AgGaSO (I2<sub>1</sub>2<sub>1</sub>2<sub>1</sub>) was studied in DFT-r2SCAN, where its E<sub>f</sub> equals -0.98 eV/atom.